First-principles data

bare monoclinic HfO2(001), surface Hf atom (bonded to 6 O, and to Cl of the adsorbate; 1.1 Å below the adsorbate-free surface's top heavy atom; one of 2 alike) beside intact adsorbed SiCl4, coverage 0.95 per nm² by r2SCAN ΔSCF on r2SCAN+rVV10 geometries (remark: its lab check passed, but had no case like this; the surface is metastable, as it has a lower form; at best metastable, as a reacted form is lower; less sure for a transition metal in a compound) => core-level Hf 4f7/2 binding-energy shift (relative to the substrate's own line) 0.17 eV, initial-state part of the Hf 4f7/2 shift (relative to the substrate's own line) 0.07 eV, final-state (screening) part of the Hf 4f7/2 shift (relative to the substrate's own line) 0.10 eV